Calculated properties

Calculations on the reaction HfCp2Me2 → C12H15Hf* + H* (by C-H scission; HfCp2Me2 = bis(cyclopentadienyl)dimethylhafnium) at a full inhibitor layer of butanethiol (bound by BuSH → C4H9S* + ½ H2; 5.7 per nm²) on clean (0001) surface of ruthenium (1.57 nm² cell) with rev-vdW-DF2//r2SCAN+rVV10 (remark: not checked against measurements; from a constrained structure, not a true saddle; the inhibitors move aside, over an unknown barrier) yield a transition-state energy (relative to the separated reactants) of 5.32 eV, an activation barrier (from the adsorbed state) of 5.80 eV and a shift of the transition-state energy by the inhibitor (inhibited less uninhibited surface, each at its best site) of 6.35 eV.
Calculations on H2O adsorbed on a full inhibitor layer of (dimethylamino)dimethyl(octyl)silane (bound by SiMe2(nOct)(NMe2) + H* → SiC10H23* + C2H7N; 2.8 per nm²) on amorphous SiO2 with 4.1 OH per nm² (1.45 nm² cell) with transition-state theory on HSE06-D3(BJ)//r2SCAN+rVV10 (remark: r2SCAN+rVV10 missed its lab check on layers' densities and losses; one patch of a glass that a learned potential made; the reference surface relaxed to a lower form; the slab has a lower form) yield a log10 of the rate constant of molecular desorption in s⁻¹ (150 °C) of 12.6.
With optB88-vdW//r2SCAN+rVV10, we obtain for the reaction WCl5 → WCl4* + Cl* at a full inhibitor layer of aniline (bound by aniline → C6H6N* + ½ H2; 2.7 per nm²), less one molecule per cell, on bare W(110) (1.48 nm² cell) (remark: not checked against measurements) a reaction energy (from the separated reactants to the adsorbed products) of -4.48 eV.
Calculations on the reaction MoF6 → MoF5* + F* on TiN(111), with a full layer of NH in the places of the next N (0.93 nm² cell) with optB88-vdW//r2SCAN+rVV10 (remark: r2SCAN+rVV10 missed its lab check on barriers; a structure isn't fully relaxed; crowded by its periodic images; the adsorbed molecule is an ion) yield an activation barrier (from the adsorbed state) of 1.17 eV.
Calculations on the reaction InCp → In* + C5H5* (InCp = (cyclopentadienyl)indium) on amorphous HfO2 surface with an OH density of 6.7 nm⁻² (1.19 nm² cell) with r2SCAN+rVV10 (remark: one patch of a glass that a learned potential made) yield a In-O distance at the transition state (a bond that the reaction forms) of 2.55 Å, a C-Hf distance at the transition state (a bond that the reaction forms) of 2.66 Å, a In-C distance at the transition state (a bond that the reaction breaks, shortest of 5) of 2.85 Å, a In-C distance at the transition state (a bond that the reaction breaks, longest of 5) of 4.18 Å and a lower bound on the transition state's imaginary frequency of 26 cm-1.
With r2SCAN+rVV10, we obtain for tricarbonyl(trimethylenemethane)ruthenium adsorbed on a full inhibitor layer of butyl(dimethylamino)dimethylsilane (bound by SiMe2(nBu)(NMe2) → SiC8H20N* + ½ H2; 1.3 per nm²) on clean (111) surface of copper (1.48 nm² cell) (remark: not checked against measurements) a molecular adsorption energy (negative if bound) of -0.72 eV.
Calculations on the reaction F* + HfCl4 → Cl* + HfFCl3 at a full inhibitor layer of (dimethylamino)trimethylsilane (bound by SiMe3(NMe2) → SiMe3(NMe2)*; 0.9 per nm²) on F-terminated amorphous Al2O3 (7.2 F nm⁻²) (1.11 nm² cell, gas at 10 Pa) with transition-state theory on HSE06-D3(BJ)//r2SCAN+rVV10 (remark: not checked against measurements; from a constrained structure, not a true saddle; one patch of a glass that a learned potential made; the slab has a lower form; with estimated vibrations) yield a log10 of the net rate per site in s⁻¹, ignoring competing reactions (150 °C) of 1.6, a log10 of the net rate per site in s⁻¹, ignoring competing reactions (250 °C) of 4.0 and a log10 of the net rate per site in s⁻¹, ignoring competing reactions (350 °C) of 4.0.